DFT results

- Na2Ga2O2SSe in #6, -1% biaxial strain in the (001) plane: PBEsol volume 19 A^3/atom
- Ta2W3Ru4 in #164: BEEF-vdW volume 16 A^3/atom
- Ba3STe2 in #164: LDA volume 37 A^3/atom
- ordered Cd0.8Hg0.2Se in #160, at 2 GPa: PBEsol volume 27 A^3/atom
- CaAl2Te4 in #97: r2SCAN volume 32 A^3/atom
- NaAuBaSe2 in #13: PBEsol volume 29 A^3/atom
- MgHgGe2As4 in #82: r2SCAN volume 25 A^3/atom
- TaSi5C4Ge2 in P3m1: r2SCAN volume 14 A^3/atom